First-principles data

| Compound | Symmetry | Case | Functional | Remark | Result |
|---|---|---|---|---|---|
| carbon (C) | Fd3̄m, cubic | aluminum substitutional paired with a single vacancy, total magnetic moment 0 μB for q = +1 and 1 μB for q = 0 | DD-r²SCAN | such values missed their lab check | vertical photoluminescence energy for electron capture at charge +1 4.63 eV; vertical absorption energy for exciting an electron from the defect at charge 0 to the conduction band 4.98 eV; classical (Franck-Condon) emission energy for radiative hole capture at charge 0 0.60 eV; vertical hole photoionization energy of the defect in charge state +1 0.96 eV |
| HF₂⁻-mediated Si–N bond breaking in the Si(OH)₃-NHSiH₃ cluster model of silicon nitride in water | - | no extra explicit waters, [etchant] = 1 mol/L, by an associative mechanism | PBE0-D3(BJ)/SMD//B3LYP-D4 | this method missed its lab check; the change with temperature is unreliable; with so few waters the barrier may be far off; ωB97M-V's Si-N barriers are far below those from measured etch rates | decadic logarithm of the Eyring–Polanyi rate per bond in s⁻¹ at 80 °C with etchant at 1 mol dm⁻³ 5.5 |
| reaction Ir(EtCp)(chd)* → Ir(cyclo[C(CHCH3)CHCHCHCH])(chd)* + H* on Ir(111) precovered with 3.7 NH per nm² | - | 1.61 nm² cell, chd: 1,3-cyclohexadiene | optB88-vdW//rev-vdW-DF2 | the same calculation in rev-vdW-DF2 missed its lab check on clean surfaces' barriers; the layer has a lower arrangement that the search missed; the search may have missed a lower arrangement of the layer; it binds differently on the clean surface | ΔE_a,app (covered − clean), with gas-phase reference states 0.86 eV |
| fluorinated monoclinic HfO₂(1̄11) surface with 18.3 F atoms per nm² | - | one impact of a neutral 25 eV He atom, normal incidence, aim point 0.1 Å from the highest-lying Hf, line–atom distances 0.54 Å (F, 1.8 Å above top) and 0.10 Å (Hf, at top), 0 K slab, depth = distance below the highest host atom, negative when above | r²SCAN molecular dynamics | one trajectory, not a mean | instantaneous penetration depth of the projectile at 11.7 fs -1.99 Å; instantaneous penetration depth of the projectile at 13.9 fs -1.88 Å; instantaneous penetration depth of the projectile at 22.7 fs -1.61 Å; instantaneous penetration depth of the projectile at 31.9 fs -1.93 Å; instantaneous penetration depth of the projectile at 38.7 fs -2.72 Å; instantaneous penetration depth of the projectile at 47.6 fs -3.94 Å |
| Si₀.₅Ge₀.₅(100)-(2×1):H surface with one H bonded to each dimer atom | - | recoil ejection of SiH from the surface, kick 50° from the outward normal at a random open azimuth to the group SiH as a whole, which has 3 Si-Ge bonds to the surface and whose Si lies 1.47 Å below the highest atom, 1.22 nm² cell at 0 K, one trajectory after a recoil of 8.626 eV, the departing fragment being the kicked atoms with any ligands that hung on them, less any that have broken away | r²SCAN molecular dynamics | - | surface-ward force on the departing fragment at 144.02 fs 0.16 eV/Å |
| amorphous Ga-Zn oxide (Ga:Zn = 2:1) | - | Zn atom (with a share of the trapped electrons; neighbours O at 1.98, 1.99 and 2.14 Å; nearest metal Ga at 2.44 Å; 3.31 Å from the defect) at interstitial H (charge -1; as a hydroxyl; nearest metals Ga at 2.4 Å, Zn at 2.7 Å, Ga at 2.7 Å, Ga at 3.0 Å and Zn at 3.1 Å) | r2SCAN | not checked against measurements; a learned potential made the glass; metals trap two of the electrons; without the cell's charged background, about 0.2 eV higher per unit of positive charge; with the core hole its sign may differ | initial-state Zn 1s binding energy relative to the average for zinc in the defect-free film 0.43 eV; Zn 1s binding energy shift in the initial-state approximation, relative to the same atom without the defect 0.33 eV |
| C-for-Si substitution at the (011) twin interface in TiSi₂ with the C54 structure | - | 1 solute atom per 1.13 nm², axes chosen with a < b < c | PBEsol | not checked against measurements | segregation energy from its most stable form, off the lattice sites beside an empty Si site, in bulk TiSi2 (negative if bound) (most stable site) -0.78 eV |
| H₂O₂ + Si(OH)₂(OSiH₃)₂ → H₂O + Si(OH)(OOH)(OSiH₃)₂ (in water) | - | un-ionized molecules at 1 M in pure water, without explicit solvation | ωB97M-V/SMD//B3LYP-D4 | checked against only a few measurements | reaction Gibbs energy Δ_rG at 25 °C 25.1 kJ mol⁻¹; reaction energy (electronic, no ZPE or thermal corrections) 10.8 kJ mol⁻¹ |